| Formula | Space group | System | Method | Remark | Result |
|---|---|---|---|---|---|
| Rh-rich 1/2[1 -1 1](1 0 0) APB in CsCl-type RhAl | - | - | r2SCAN | - | largest interstitial void radius (void center to nearest nucleus) 1.77 Å |
| W replacing Ga, plus added H, near the interface of an amorphous Al2O3 layer on amorphous InGa3Zn2O8 | - | 0.6 Å into the amorphous InGa3Zn2O8 from interface 1 | HSE06 | one site in one model; includes a wider rearrangement of the stack; not checked against measurements | energy released on binding a free H atom, with the defect in charge state +2 both before and after 2.67 eV; energy released on binding a free H atom, with the defect in charge state +1 both before and after 2.47 eV |
| a-InGaZnO4 with 6.9 OH/nm² | - | reaction O-SiH2(NEt2)* + H2O → O-SiH2(OH)* + HNEt2 (co-reactant's ligand exchange; following O-H* + SiH2(NEt2)2 → O-SiH2(NEt2)* + HNEt2; the grafted Si is bonded to one O of the surface), 1.16 nm² cell | transition-state theory on RPBE//r2SCAN+rVV10 | r2SCAN+rVV10 missed its lab check on barriers; a lower path may exist; one patch of a glass that a learned potential made | log10 of the rate constant in s⁻¹ from the adsorbed state at 300 °C 4.9; log10 of the rate constant in s⁻¹ from the adsorbed state at 400 °C 5.9 |
| titanium monocarbide (311) | Fm-3m, cubic | 15.7 Å slab, cut between atomic planes 0.65 Å apart, with C outermost on one side and Ti on the other, reconstructed in a cell of 5.30 × 6.12 Å at 107°, on the side cut with Ti outermost, for the Ti atom 1.23 Å below the outermost atom | r2SCAN | may depend on the slab's thickness; r2SCAN probably overstates the clean faces' magnetism | QTAIM atomic charge 1.68 e; minimum Ti-C distance 2.047 Å; site-resolved magnetic moment 0.15 Bohr magnetons |